Formula, Symmetry, Case, Method, Remark, e²qQ/h for ⁶⁹Ga [MHz], Spin-up minus spin-down electron count in the atom's Voronoi cell [electrons]
GaN (gallium nitride), -, "nitrogen-on-gallium antisite defect (NGa), charge -2, spin 1, about C1 symmetry, nucleus: Ga with 4 N at 1.91 to 1.93 Å, 2.69 Å from the atom with the most spin", r2SCAN on HSE06 geometries, the state is in doubt; the ground state is unsure, 18.3, 0.046
β-Ga2O3, C2/m, "Ca on Ga's site next to Fe on Ga's site, charge -1, spin 5/2, on the Ga site with 6 O at a mean 2.00 Å and the Ga site with 6 O at a mean 2.00 Å, about C1 symmetry, nucleus: Ga with 4 O at 1.80 to 1.86 Å, 3.33 Å from the atom with the most spin", DD-PBE0 on HSE06 geometries, -, -15.2, 0.011